{"compound": "amorphous 1:4:1 indium-gallium-zinc oxide", "system": "O atom (bonded to 1 In and 3 Ga; 3.20 Å from the defect) at an O vacancy (charge +2; the missing O was bonded to 3 Ga; nearest metals Ga at 1.6 Å, Ga at 2.3 Å, Ga at 3.0 Å, Ga at 3.2 Å and Ga at 3.3 Å)", "method": "LAK on r2SCAN geometries", "remark": "such values missed their lab check; a learned potential made the glass; includes a lasting rearrangement of the glass", "quadrupole coupling C_Q of ¹⁷O [MHz]": -3.41}
{"compound": "polar orthorhombic (Pca21) Hf0.75Zr0.25O2 with Si on 3.12% of the cation sites", "system": "stress-free, one quasi-random Hf23Zr8SiO64 cell", "method": "r2SCAN+rVV10", "remark": "not checked against measurements", "Hill bulk modulus [GPa]": 198, "Hill shear modulus [GPa]": 103}
{"compound": "α-Al2O3", "space_group": "#167", "system": "H-Zn pair (H(i)–Zn(Al)), total spin moment of 1 μB in the -1 charge state and 0 μB in the -2 charge state", "method": "HISS + one-dimensional multiphonon theory with HSE06 coupling", "remark": "one charge is never the lowest (negative U); the pair isn't bound at some charges; such values missed their lab check badly, and real capture can be far faster", "direct multiphonon capture cross-section at 300 K (electron capture at charge -1) [cm²]": 9.8e-18}
{"compound": "Pd on Ti's site in amorphous Ti38B25N37", "system": "mean over sites", "method": "DFT-r2SCAN", "remark": "not checked against measurements; a learned potential made the glass", "substitution energy (against bulk Pd and bulk Ti) [eV]": 2.82}
{"compound": "non-crystalline In-Ga oxide of metal composition In:Ga = 1:2", "system": "O atom (of a hydroxyl; neighbours Ga at 1.98 Å (which has 5 O), In at 2.16 Å (6 O), In at 2.51 Å (7 O); H at 1.002 Å; 1.0 Å from the defect) at interstitial H (charge +1; as a hydroxyl; nearest metals Ga at 2.3 Å, Ga at 2.4 Å, In at 2.5 Å, Ga at 3.0 Å and In at 3.0 Å), smeared by 1 eV, energy axis anchored to the peak position measured for ZnO", "method": "LAK with a full core hole on r2SCAN geometries", "remark": "not checked against measurements; a learned potential made the glass", "peak cross-section of the O K-edge absorption (the only peak) [Mb]": 1.25}
{"compound": "Ru", "space_group": "#194", "system": "ordered alloy with gallium at a site fraction x = 1/16 on the ruthenium sublattice, Ru15Ga (P-6m2), uncharged cell, stretched in the [0001] direction with all other strains free to relax", "method": "RPBE", "remark": "not checked against measurements; earlier instabilities weren't tested; the pure host has one before its peak", "ideal tensile strength (first peak of the true stress) [GPa]": 28.5, "engineering tensile strain at the peak stress [%]": 12.5, "change in the ideal tensile strength from the pure host's [%]": -28.6}
{"compound": "EtSH adsorbed on bare diamond(100), with symmetric dimers (2×1)", "system": "molecular adsorption, coverage 0.99 nm⁻²", "method": "rev-vdW-DF2//r2SCAN+rVV10", "remark": "the same calculation in r2SCAN+rVV10 missed its lab check; at best metastable, as a reacted form is lower in r2SCAN+rVV10", "adsorption energy (negative if bound) [eV]": -0.56}
{"compound": "2D TaOClI (NbOI2 prototype), Cl top / I bottom", "system": "relaxed from a polar initial structure", "method": "DFT (LDA)", "remark": "not checked against measurements; it has no polar well", "lattice constant along the metal-oxygen chain axis [Å]": 3.830, "lattice constant along the halogen-bridged axis [Å]": 7.005, "thickness between its outer atomic planes [Å]": 4.20, "metal dimerization (long minus short metal-metal distance across the halogen bridges) [Å]": 1.058, "electrostatic potential step (vacuum above minus below) [V]": -0.971}
{"compound": "H_i near the a-La2O3/a-SiO2 interface", "system": "charge-dependent bonding (+2: 1 La + 1 O, -1: 4 La), 5.5 Å within a-La2O3 from interface 1", "method": "TASK", "remark": "one site in one model; shallow levels aren't counted; includes a wider rearrangement of the stack; its depth differs with its charge", "stable charge with the Fermi level at the VBM of amorphous La2O3 [e]": 1, "stable charge with the Fermi level at the CBM of amorphous La2O3 [e]": -1}
{"compound": "AlCl3 adsorbed on Al-terminated RuAl(100) precovered with 1.9 tmm per nm²", "system": "1.07 nm² cell, tmm: trimethylenemethane", "method": "rev-vdW-DF2", "net Bader charge on the adsorbate [e]": -0.45, "work function change on adsorption [eV]": 0.56, "highest harmonic wavenumber of the adsorbate [cm-1]": 455}
{"compound": "bare Rh(111)", "system": "band of the symmetric Rh-O stretch of O bonded to three Rh (2 modes per cell) at the reacting site after the step O2 → O* + O* (O2 dissociates at its O-O bond), 1.0 nm² cell", "method": "rev-vdW-DF2", "remark": "not checked against measurements; the product may have lower forms", "infrared intensity (per cell, field normal to the surface) [km/mol]": 9.4}
{"compound": "GaN", "system": "B-As pair (B(Ga)–As(N)), charge +4, C1 symmetry, atom: the defect's B, with 2 N and 1 As as neighbours", "method": "DFT-r2SCAN", "remark": "further local modes may be missing", "on-site force constant (stiffest axis, with all other atoms held) [eV/Å²]": 38.1, "on-site force constant (middle axis, with all other atoms held) [eV/Å²]": 31.2, "on-site force constant (softest axis, with all other atoms held) [eV/Å²]": 12.0}
{"compound": "AlN", "system": "substitutional Na impurity at the Al site (Na(Al)), charge 0, spin 1, about Cs symmetry, nucleus: Al with 4 N at 1.87 to 1.91 Å, 1.91 Å from the atom with the most spin, mean of 2 alike", "method": "DFT-HSE06", "remark": "the isotropic part lacks core polarization", "principal ²⁷Al hyperfine value (smallest in size) [MHz]": -11.0, "principal ²⁷Al hyperfine value (middle in size) [MHz]": -12.4, "principal ²⁷Al hyperfine value (largest in size) [MHz]": -12.7}
{"compound": "BN", "space_group": "F-43m", "system": "vacancy of B next to interstitial H, charge 0, spin 1, about C3v symmetry", "method": "r2SCAN on HSE06 geometries", "net spin on all the B atoms [electrons]": -0.05, "net spin on all the H atoms [electrons]": 0.03, "net spin on all the N atoms [electrons]": 2.02}
{"compound": "F⁻-induced Si–Si bond scission in the silicon model cluster SiH2(SiH3)–SiH3 in water", "system": "4 added explicit waters, c(etchant) = 1 mol/L, along the associative path", "method": "B3LYP-D4/C-PCM", "remark": "this method missed its lab check", "Gibbs energy rise at 25 °C (between the two points that set ωB97M-V's barrier) [kJ/mol]": 120.0}
{"compound": "4H-SiC", "space_group": "P63mc", "system": "Sc on Si's site next to interstitial H, on the quasi-cubic site of Si, net spin 1 μB at charge -1 and 0 μB at charge -2, in a metastable form at charge -1", "method": "DFT-r2SCAN", "remark": "one charge is never the lowest (negative U); such values missed their lab check", "relaxation energy (charge -1, from the geometry of charge -2) [eV]": 0.32, "Huang Rhys factor (charge -1, from the geometry of charge -2)": 5.9, "effective phonon energy (charge -1, along the -1/-2 configuration coordinate) [meV]": 45, "relaxation energy (charge -2, from the geometry of charge -1) [eV]": 0.47, "Huang Rhys factor (charge -2, from the geometry of charge -1)": 7.6, "effective phonon energy (charge -2, along the -1/-2 configuration coordinate) [meV]": 55}
{"compound": "gaseous Zr(OEt)3", "system": "name: triethoxozirconium", "method": "binary-encounter-Bethe (BEB) theory on G0W0 levels//ωB97X-D3(BJ)", "remark": "not checked against measurements", "total electron-impact ionization cross section at 50 eV [Å²]": 27.1, "total electron-impact ionization cross section at 70 eV [Å²]": 28.8, "total electron-impact ionization cross section at 100 eV [Å²]": 28.2, "total electron-impact ionization cross section at 200 eV [Å²]": 22.7, "total electron-impact ionization cross section at 500 eV [Å²]": 13.5, "total electron-impact ionization cross section at 1000 eV [Å²]": 8.19}
{"compound": "quartz (SiO2)", "space_group": "#154", "system": "Cu-Mg pair (Cu(i)–Mg(Si)), charge -1, atom: Mg with 4 O at 1.85 to 1.95 Å, part of the defect", "method": "PBEsol ΔSCF on r2SCAN geometries", "remark": "such values missed their lab check, which had only other elements; the frozen core may make Mg's shifts 10 to 20% too large", "core-level Mg 2p binding-energy shift (relative to Mg on Si's site at charge -2) [eV]": 1.44}
{"compound": "single Cs atom on freestanding graphene with a divacancy reconstructed into three pentagons and three heptagons", "system": "at the top of the penetration barrier", "method": "r2SCAN+rVV10", "distance from the sheet's mid-plane [Å]": 0.12, "Bader charge of Cs [e]": 0.88, "Hirshfeld moment of Cs [μB]": 0.15, "net spin moment [μB]": 1, "shortest Cs-C distance [Å]": 2.24, "deformation energy of the sheet [eV]": 11.62}
{"compound": "a-InGaZnO4 with OH coverage of 6.9 nm⁻²", "system": "surface Zn atom (bonded to 4 O; 2.6 Å below the adsorbate-free surface's top heavy atom) beside the adsorbed product of the step O-GaEt2* + H2O → O-GaEt(OH)* + C2H6 (earlier: GaEt3 binds at O-H and loses Et as C2H6), θ = 0.86 nm⁻²", "method": "PBEsol ΔSCF on r2SCAN+rVV10 geometries", "remark": "its lab check passed, but had no case like this; one small patch, and a learned potential made the glass; the surface is metastable, as it has a lower form; its calibration, in a metal, may not carry over; the product may have lower forms", "core-level Zn 2p3/2 binding energy (from the vacuum level of the adsorbate-free surface, calibrated to one measured line) [eV]": 1026.08}
{"compound": "the aqueous conversion of [Mg(NO3)(OH)(H2O)4] (octahedral, singlet, ligand bound by 1 O) to [Mg(NO3)(OH)(H2O)3] (octahedral, singlet, ligand bound by 2 O)", "system": "balanced by liquid water; ligand, in any protonation state: nitrate", "method": "PBE0-D3(BJ)/SMD//B3LYP-D4 with no outer waters", "remark": "not checked against measurements", "standard Gibbs energy change at 25 °C [kJ/mol]": -4.2}
{"compound": "SiO2 on the polar faces of 4H-SiC", "system": "C atom (bonded to 4 Si at 1.83 to 2.18 Å; 3.1 Å from the defect's centre; 1.3 Å into the 4H-SiC from the interface at the Si face (0001) of 4H-SiC) at a C vacancy (charge -2; 3.8 Å into the 4H-SiC from the interface at the Si face (0001) of 4H-SiC) in a stack", "method": "PBEsol ΔSCF on HSE06 geometries", "remark": "atoms' shifts narrowly missed their lab check; one small model of the interface", "core-level C 1s binding-energy shift (relative to the mean line inside the 4H-SiC without the defect) [eV]": -1.16, "initial-state part of the C 1s shift (relative to the mean line inside the 4H-SiC without the defect) [eV]": -1.01, "final-state (screening) part of the C 1s shift (relative to the mean line inside the 4H-SiC without the defect) [eV]": -0.15}
{"compound": "N vacancy with added O near the Al2O3/Al0.25Ga0.75N(0001) interface", "system": "Ga-face Al0.25Ga0.75N(0001)/Al2O3, interface no. 1, 1.5 Å on the Al0.25Ga0.75N side", "method": "DFT-HSE06", "remark": "one site in one model", "net spin moment (charge state 0) [μB]": 1, "length of the O atom's shortest bond, to Al (charge state 0) [Å]": 1.828, "intrinsic atomic orbital (IAO) charge of the O atom (charge state 0) [e]": -0.77, "largest Hirshfeld spin of one atom, on Ga (charge state 0) [μB]": 0.27}
{"compound": "Ge", "system": "Be on a lattice site (Be(Ge)), at the measured lattice, charge -2, Td symmetry, local vibrational mode: the only one, 3-fold degenerate", "method": "RPBE", "harmonic wavenumber (64-site cell, one k-point) [cm-1]": 569}
{"compound": "(Ge2O)≡B in place of (Ge2O)≡Ge• near the HfO2/Ge(001) interface", "system": "bottom interface Ge(001)/HfO2, no. 2, 0.3 Å on the Ge side", "method": "DFT-HSE06", "remark": "one site in one model; not checked against measurements", "passivation reaction energy (negative if exothermic) exchanging atoms with α-rhombohedral B and Ge (Fermi level at mid-gap of Ge) [eV]": 0.15}
{"compound": "bare Ir(111)", "system": "ordered monolayer of the thiol C11H24OS (R-SH → RS* + ½ H2, R = 11-hydroxyundecyl), 3.93 molecules per nm², 1 per cell", "method": "r2SCAN+rVV10 on rev-vdW-DF2 geometries", "remark": "this kind of calculation missed its lab check; such changes were mostly too negative", "change in work function on coating [eV]": -2.21}
{"compound": "aqueous cleavage of the Si-O bond of SiH-O at a corner of the cage Si4O6, whose other corners bear H (a cluster model of hydrogen silsesquioxane) by H3PO4", "system": "3 added explicit waters, c(etchant) = 1 mol/L, along the associative path", "method": "PBE0-D3(BJ)/SMD//B3LYP-D4", "remark": "this method missed its lab check", "Gibbs energy of the intermediate relative to the separated reactants (adduct, 25 °C) [kJ/mol]": 24.3}
{"compound": "bare cubic TaN(100), distorted", "system": "C atom (bonded to 3 H and Pt; C-Pt 2.03 Å) of intact adsorbed Pt(MeCp)Me3, coverage 0.65 per nm²", "method": "r2SCAN+rVV10", "remark": "the thin slab distorts; the surface is metastable, as it has a lower form; partly dissociated, with a bond stretched by over 18%", "bond length C-H [Å]": 1.10, "height above the adsorbate-free surface's top heavy atom [Å]": 2.0}
{"compound": "β-ZrF4(-111) surface", "system": "ligand transfer F* + Ga(NMe2)3 → NMe2* + GaF(NMe2)2, which hands NMe2 to a top Zr atom (originally bonded to 6 F), surface unit cell of 1.80 nm²", "method": "r2SCAN+rVV10", "remark": "this method missed its lab check on barriers; a higher saddle may lie on the way; a lower path may exist", "activation barrier (from the adsorbed state) [eV]": 0.81, "transition-state energy (relative to the separated reactants) [eV]": -0.83, "reverse barrier (from the adsorbed products) [eV]": 0.24}
{"compound": "HfZrO4", "space_group": "Pc", "system": "F on O's site next to F on O's site, polar orthorhombic phase, Hf and Zr in alternate (001) planes, charge +1, spin 1/2, on the O site with 1 Hf and 2 Zr at a mean 2.11 Å and the O site with 2 Hf and 1 Zr at a mean 2.11 Å, about C1 symmetry, nucleus: O with 2 Zr at 2.13 to 2.14 Å and 2 Hf at 2.13 to 2.28 Å, 2.13 Å from the atom with the most spin", "method": "r2SCAN on HSE06 geometries", "remark": "this charge is never the stable one", "quadrupole coupling eQVzz/h of ¹⁷O [MHz]": 1.01, "net spin on the atom (in its Voronoi cell) [electrons]": 0.064}
{"compound": "two-Hf-backed O dangling-bond trap near the amorphous HfO2/single-layer WS2 interface", "system": "1.5 Å into the amorphous HfO2 from interface 2, total charge 0, reaction: O-H → bare O + H on a nearby anion", "method": "r2SCAN+rVV10", "remark": "one path at one site in one model; only H's modes are counted; not checked against measurements", "zero-point correction to the forward barrier (with hydrogen) [eV]": -0.146, "zero-point correction to the forward barrier (with deuterium) [eV]": -0.104, "zero-point correction to the reverse barrier (with hydrogen) [eV]": -0.145, "zero-point correction to the reverse barrier (with deuterium) [eV]": -0.103, "zero-point correction to the reaction energy (with hydrogen) [eV]": -0.001, "zero-point correction to the reaction energy (with deuterium) [eV]": -0.001}
{"compound": "CCHNH2 adsorbed on CoSi2(110) exposing both Co and Si atoms", "method": "optB88-vdW//rev-vdW-DF2", "remark": "the same calculation in rev-vdW-DF2 missed its lab check", "formation energy (against CH4(g), NH3(g) and H2(g)) [eV]": 2.37}